compound & space group & system & functional & remark & theoretical energy band gap [eV] & expt. \\
\hline
NiIrSr & No. 74 & uniaxial strain ε = +0.8% along [100] & DFT-r2SCAN & - & 0.00 & - \\
NbZrMoN$_{2}$ & No. 160 & at the lattice parameters of HfZrNbN$_{2}$ & DFT-r2SCAN & - & 0.00 & - \\
Pd$_{2}$NiLa$_{3}$Mg$_{3}$ & No. 189 & - & BLYP & - & 0.00 & - \\
IrCuCsCl$_{6}$ & No. 149 & - & DFT-PBEsol & - & 0.00 & - \\
Cu2TiS2Te & Imm2 & - & PBEsol+DMFT & - & 0.28 & - \\
SnHf$_{4}$S$_{4}$Se$_{6}$ & No. 156 & - & LC-ωPBE & - & 5.47 & - \\
Ni2Cu4Al9 & P-3m1 & at 15 GPa & DFT-PBEsol & - & 0.00 & - \\
Al$_{2}$Ga$_{3}$In$_{2}$P$_{7}$ & No. 160 & - & DFT-PBEsol & - & 1.05 & - \\
ULi$_{2}$Se$_{3}$ & No. 12 & - & DFT-HSE06 & - & 0.00 & - \\
CdCaAs & No. 12 & at the lattice parameters of CaZnAs & HISS & - & 1.23 & - \\
Sr2Ti2SnO8 & C2/m & on the lattice of Ca2Ti2SnO8 & LC-ωPBE & - & 10.27 & - \\
AgAlTe2 & I-42d & +3% biaxial strain in the (100) plane, other dimensions held & DFT-HSE06 & - & 1.85 & unstrained AgAlTe2 (chalcopyrite, I-42d): band gap = 2.2 eV \\
Zn$_{5}$AgIr$_{2}$ & No. 139 & uniaxial strain ε = -0.5% along [100] & DFT-r2SCAN & - & 0.00 & - \\
Ag3Zn2F7 & I4/mmm & - & DFT-HSE06 & - & 3.17 & - \\
PtHf$_{2}$S$_{2}$Se$_{4}$ & No. 8 & uniaxial strain ε = +2% along [001] & DFT (LDA) & - & 0.71 & - \\
Ti$_{2}$TaSiC$_{4}$ & No. 156 & - & DFT-HSE06 & - & 0.00 & - \\
Sc$_{2}$GeO$_{4}$ & No. 166 & under 1.5 GPa pressure & SCAN & - & 2.44 & - \\
3R-CuLaO$_{2}$ & - & +1.6% biaxial strain parallel to (10$\bar{1}$0) & DFT-HSE06 & - & 3.88 & - \\
MoSrSe$_{4}$ & No. 141 & - & B3PW91 & - & 1.66 & - \\
Rb$_{3}$CsP$_{2}$Br$_{10}$ & No. 25 & under 0.5 GPa pressure & DFT-HSE06 & - & 3.15 & - \\
tetragonal TiBaO$_{3}$ & No. 99 & uniaxial strain ε = -1.2% along [110] & DFT-HSE06 & - & 3.17 & unstrained TiBaO3 (tetragonal, P4mm): band gap = 3.2 eV \\
CrCa$_{2}$O$_{4}$ & No. 139 & +4.5% [110]/[001] shear strain & DFT-PBEsol & - & 0.00 & - \\
Sn$_{2}$Li$_{2}$Se$_{3}$ & No. 12 & - & sX-LDA & doubtful: so small a gap may close between the k-points & 0.09 & - \\
Ga$_{6}$N$_{2}$P$_{3}$Sb & No. 6 & - & OFR2 & - & 0.00 & - \\